Simulation summary

An O atom (bonded to 1 In and 2 Ga; 3.27 Å from the defect) at interstitial H (charge -1; as a hydroxyl; nearest metals Ga at 2.3 Å, Ga at 2.4 Å, Ga at 2.6 Å, Ga at 3.0 Å and In at 3.3 Å) in non-crystalline In-Ga oxide of metal composition In:Ga = 1:2 was studied in DFT-r2SCAN (remark: not checked against measurements; a learned potential made the glass; metals trap two of the electrons, and in HSE06 such forms are almost never as stable as charge +1; without the cell's charged background, about 0.2 eV higher per unit of positive charge; with the core hole its sign may differ), where its initial-state O 1s core-level binding energy shift relative to the O average in the defect-free film equals 0.37 eV and its defect-induced initial-state shift in the O 1s binding energy of the same atom equals 0.20 eV. Within r²SCAN+rVV10, the etch step (*N)SiF3 + HF(g) → *NH + SiF4(g) (HF breaking the last Si-N back bond; once the site has reacted with 2 HF) on a-Si3N4 with 4.3 NH2/nm² and 4.3 NH/nm² (Si site, reactant r(Si-F) = 1.57, 1.58, 1.59 Å and r(Si-N) = 1.68 Å, rupture of the 1.68 Å bond, A_cell = 1.16 nm²) (remark: one patch of a glass that a learned potential made; one site of one small amorphous model; the reference surface relaxed to a lower form; the surface is metastable, as it has a lower form) is found to have a vacuum-aligned HOMO level of the starting slab of -5.09 eV and a slab conduction band minimum (CBM) including surface states, relative to vacuum, before reaction of -0.94 eV. Within DFT-PBEsol, rocksalt MgO with 4 Mg replaced by Cd in a supercell of 16 formula units (P1, one SQS, σ_ij = 0, pseudocubic frame with a ≤ b ≤ c) (remark: not checked against measurements; includes local shifts around the defects) is found to have a mean Mg polar displacement along the a axis of 0.000 Å, an average polar displacement of Mg along b of 0.001 Å, an average polar displacement of Mg along c of 0.000 Å and an ionic polarization P_ion (nominal charges) of 0.0 μC cm⁻². outward diffusion of N at the Mo(111) surface (the most weakly bound atom of an adsorbed layer of 9.7 N atoms/nm² (5 per cell), with the others left on the surface, from its most stable site up to 2.15 Å deep to that on the surface) was studied in BEEF-vdW on rescaled rev-vdW-DF2 geometries (remark: not checked against measurements; the layer reconstructs the surface, and other reconstructions may be lower; metastable, as a structure with one of the layer's atoms under the surface lies lower; a whole plane shifted sideways, so it may depend on the slab's size; the saddle leads to a state with another adatom moved), where its effective barrier for the overall process, ZPE not included equals 1.14 eV. The etch step (*Ge)2(*GeH)Ge(OH) + HCl(g) → (*Ge)2GeCl(OH) + *GeH2 (HCl breaking the Ge-Ge dimer bond) on Ge(100)-(2×1) surface with one OH and one H per dimer (all OH on the same side of the dimer row) (at the Ge initially bonded to O at 1.80 Å and to Ge at 2.44, 2.45 and 2.51 Å, breaking its 2.51 Å bond, 1.28 nm² cell) was studied in rev-vdW-DF2//r²SCAN+rVV10 (remark: not checked against measurements), where its reaction energy ΔE_r (product relative to isolated reactants) equals -0.66 eV. the reaction SiCl4* → SiCl3* + Cl* on Si-terminated PtSi(011) (axes b < a < c) precovered with 3.8 CH3 per nm² (1.58 nm² cell) was studied in harmonic transition-state theory on optB88-vdW//rev-vdW-DF2 (remark: the same calculation in rev-vdW-DF2 missed its lab check on clean surfaces' barriers; the saddle is mainly another motion than the bond's breaking; may be too fast, as any rise to the separated fragments isn't counted), where its log10(k_f/s⁻¹) at 200 °C equals 7.6, its log10(k_f/s⁻¹) at 300 °C equals 8.4, its log10(k_f/s⁻¹) at 400 °C equals 9.0 and its common logarithm of the reaction probability per surface collision from the gas phase at 300 °C, layer blocking not included equals -2.5. Within r²SCAN+rVV10, the band of the rock of CH3 bonded to Si (mixed with the antisymmetric Si-C stretch of CH3 bonded to Si; the 2nd highest in wavenumber of 3 such; 2 modes per cell) at the reacting site after the step SiHMe3 → SiMe3* + H* on pristine Ir(111) slab (A_cell = 1.0 nm²) (remark: not checked against measurements; the product may have lower forms) is found to have an IR band intensity per simulation cell (electric field along the surface normal) of 0.1 km/mol. the reaction Ru(C2H5)(Cp)* → Ru(C2H5)* + (Cp)* on Ru(10-11) was studied in r²SCAN+rVV10//rev-vdW-DF2 (remark: the same calculation in rev-vdW-DF2 missed its lab check; an adsorbate's ring lies on the surface, and has nearly left its metal; the barrier may be too low, as DFT didn't follow the whole path), where its activation energy (E_a) relative to the adsorbed reactant state equals 0.12 eV. Within ωB97M-V/SMD//B3LYP-D4 with no outer waters, [Ga(C5H8NO2)(H2O)4]²⁺ in aqueous solution (octahedral, singlet, ligand bound by 1 amine N and 1 carboxyl O; ligand, in any protonation state: L-prolinate) is found to have a q_IAO(Ga) of 1.35 e, an intrinsic atomic orbital charge on the L-prolinate ligand of -0.33 e, an average intrinsic atomic orbital (IAO) charge per coordinated water molecule of 0.24 e and a maximum hydrogen IAO charge of 0.454 e. Within r²SCAN-D4/SMD//B3LYP-D4, Si–Si bond cleavage in the silicon cluster model Si(OH)3-Si(OH)3 by HF2⁻ in aqueous solution (microsolvated by 3 extra waters, 1 mol/L etchant, associative route) (remark: this method missed its lab check) is found to have a reactant-complex free energy at 25 °C, referenced to the free reactants of -11.3 kJ/mol, a Gibbs energy of activation Δ‡G for TS1 measured from the isolated reactants (formation of the Si-F bond, 25 °C) of 19.8 kJ/mol, a Gibbs energy change from the separated reactants to the first intermediate (adduct) at 25 °C of 5.8 kJ/mol, a ΔG_TS2 (Si-Si breaking, T = 25 °C, relative to the free reactants) of 66.7 kJ/mol, a ΔG(separated reactants → Int2) at 25 °C, with the bond cleaved and a new substituent on the central atom of 29.3 kJ/mol and a Gibbs free energy of TS3 (H transfer) relative to the separated reactants at 25 °C of 25.4 kJ/mol. The reaction CH3(g) + H* → CH4(g) (abstraction by a radical) at a surface N adatom on H-covered InN(0001)-2×2 with N adatoms (1.30 nm² cell) was studied in r²SCAN+rVV10 (remark: this method missed its lab check on barriers; a higher saddle may lie on the way; the barrier may be largely the molecule's release from another site), where its ΔE_TS with reactants at infinite separation as reference equals 0.30 eV and its E_b,rev referenced to the adsorbed products equals 0.30 eV. Within r²SCAN on r²SCAN+rVV10 geometries, one NO molecule in SiO2 (amorphous, low density) (energetically preferred site in one glass model, centered 3.28 Å from the nearest atom of the unperturbed network, closest approach N–O at 3.12 Å) (remark: not checked against measurements; the glass is a bond-switching model; the search can miss sites where the gas takes an electron or reacts) is found to have an E(host + dissolved gas) − E(host) − E(free gas) of -0.12 eV. Within DFT-r2SCAN, V solute in Ni2Si in Pnma, #62 (chemical potentials bounded by the elemental phases or spontaneous vacancy formation, competing compounds not considered) (remark: this method missed its lab check) is found to have a Ni-rich equilibrium activation enthalpy of diffusion via V_Ni, with its most stable site as the zero of energy of 3.36 eV and an equilibrium E_a for Ni-vacancy-assisted diffusion from the ground-state site, Si-rich of 1.95 eV. Within LAK on r²SCAN geometries, an O atom (bonded to 2 Ga and 1 Zn; 4.00 Å from the defect) at interstitial H (charge -1; as a hydroxyl; nearest metals Zn at 2.3 Å, Zn at 2.4 Å, Ga at 2.6 Å, Zn at 2.9 Å and Ga at 2.9 Å) in non-crystalline Ga-Zn oxide of metal composition Ga:Zn = 1:1 (remark: such values missed their lab check; a learned potential made the glass; metals trap two of the electrons; includes a lasting rearrangement of the glass) is found to have an electric quadrupole coupling constant C_Q of the O-17 nucleus of 5.90 MHz. Within DD-RSH-CAM, germanium at the sulfur position in ordered ZnSe0.25S0.75 in P-43m, #215 (alloy with ordered site occupancies) is found to have a (1-/2-) CTL above the VBM of 3.06 eV and a (1-/2-) CTL below the CBM of 0.65 eV. A pair made of chlorine at the carbon position and arsenic at the silicon position in 4H-SiC (on the hexagonal C and hexagonal Si sites, magnetic moment 0 μB in the +2 charge state and 1 μB in the +1 state, metastable configuration at charge +2) was studied in DFT-r2SCAN (remark: depends on the cell's size; this method missed its lab check), where its (2+/1+) CTL above the VBM equals 1.75 eV and its (2+/1+) CTL below the CBM equals 0.86 eV. Within DD-PBE0 on HSE06 geometries, the oxygen–vacancy pair in C in Fd-3m, #227 (charge +1, spin 1/2, about Cs symmetry, nucleus: O with 3 C at 1.54 Å, part of the defect, 2.75 Å from the atom with the most spin) (remark: may be spin-contaminated) is found to have a ¹⁷O isotropic hyperfine coupling constant of -0.18 MHz, an anisotropic part b of the ¹⁷O hyperfine interaction (A∥ = a_iso + 2b) of -1.43 MHz, a nuclear quadrupole coupling constant of ¹⁷O of 12.6 MHz and an integrated spin magnetization in the atom's Voronoi volume of 0.009 electrons. the gas-phase ion-pair formation e⁻ + MnCp(CO)(SMe2) → MnCp(SMe2)⁻ (as loosely held pieces) + CO⁺ + e⁻ was studied in B2GP-PLYP-D3(BJ)//ωB97X-D3(BJ) (remark: not checked against measurements; spin-contaminated), where its 0 K thermochemical threshold energy equals 14.17 eV. The reaction Ta-N + NH3 → Ta-NH2 + H-N of one molecule with one Ta-N bond in vitreous Ta3N5 (one bond chosen for a low-lying TS, d(Ta–N) = 1.97 Å, ∠Ta–N–Ta = 100° and 135° from this bond, 5 N on the attacked Ta, 3 Ta on the leaving N) was studied in transition-state theory on r²SCAN+rVV10 (remark: not checked against measurements; a learned potential made the glass; other bonds change too; the search is unsure in glasses with a metal; the attacked bond doesn't fully break; no tunnelling or back reaction), where its log10(r/s⁻¹) for the per-bond rate r at 400 °C and an equilibrium gas pressure of 1 bar equals 1.9 and its log10(r/s⁻¹) for the per-bond rate r at 900 °C and an equilibrium gas pressure of 1 bar equals 3.2. Within rev-vdW-DF2, the band of the bend of CH bonded to two C and two Co (mixed with the bend of NH bonded to C and two Co; bend of CH bonded to two C; the higher in wavenumber of 2 such; one mode per cell) at the reacting site after the step aniline → NHPh* + H* (aniline dissociates at a bond to H) on pristine Co(0001) slab (A_cell = 0.8 nm²) (remark: not checked against measurements; the product may have lower forms) is found to have an IR band intensity per simulation cell (electric field along the surface normal) of 0.0 km/mol. the exchange reaction ReF6(g) + SiH2I2(g) → ReF5I(g) + SiH2FI(g) was studied in ωB97M-V//ωB97X-D3(BJ), where its ratio of the Eckart tunneling-corrected to the uncorrected rate constant for the highest TS at 100 °C equals 1, its ratio of the Eckart tunneling-corrected to the uncorrected rate constant for the highest TS at 200 °C equals 1, its ratio of the Eckart tunneling-corrected to the uncorrected rate constant for the highest TS at 300 °C equals 1 and its ratio of the Eckart tunneling-corrected to the uncorrected rate constant for the highest TS at 400 °C equals 1. Within DFT-r2SCAN, rock-salt ZnO co-doped with 16.7 at.% Li and 16.7 at.% Y (cation basis) (stress-free, Zn32Li8Y8O48 SQS supercell, one configuration) (remark: the same calculation in r2SCAN+rVV10 missed its lab check) is found to have a ΔE vs. wurtzite (B4) of 42.3 meV per formula unit. Within DFT-HSE06, a pair made of the indium vacancy and nitrogen at the oxygen position in ZnGaInO4 in P2/m, #10 (Ga and Zn ordered in rows, charge +1, spin 1/2, on the In site with 6 O at a mean 2.19 Å and the O site with 1 Ga and 3 In at a mean 2.15 Å, about C1 symmetry, nucleus: Zn with 4 O at 1.93 to 2.16 Å, 3.84 Å from the atom with the most spin) is found to have a C_Q(⁶⁷Zn) of 31.3 MHz, a quadrupolar asymmetry parameter η_Q of 0.35, an integrated spin magnetization in the atom's Voronoi volume of 0.003 electrons and an integrated p spin density inside the atomic PAW sphere of 0.001 electrons. Within DFT-PBEsol, a (001) superlattice of anatase TiO2 and GeO2 (5 and 1 cation planes in turn, stress-free) (remark: not checked against measurements) is found to have an energy relative to 0.833 anatase TiO2 + 0.167 rutile GeO2 of 55.8 meV per formula unit.